First-principles data

Crystal  Case  Functional  Remark  log₁₀(k/s⁻¹) for barrier crossing at 100 °C  log₁₀(k/s⁻¹) for barrier crossing at 200 °C  log₁₀(k/s⁻¹) for barrier crossing at 300 °C  log₁₀(k/s⁻¹) for barrier crossing at 400 °C
hydroxylated α-cristobalite SiO₂(101) (single silanols, 4.9 OH/nm²)  reaction O-W(NtBu)2(NMe2)* → O-WH(NtBu)2* + MeN=CH2 (β-hydride elimination; following O-H* + W(NtBu)2(NMe2)2 → O-W(NtBu)2(NMe2)* + HNMe2; the grafted W is bonded to one O of the surface), A_cell = 1.63 nm²  transition-state theory on RPBE//r2SCAN+rVV10  not checked against measurements  -18.9  -12.2  -7.9  -4.9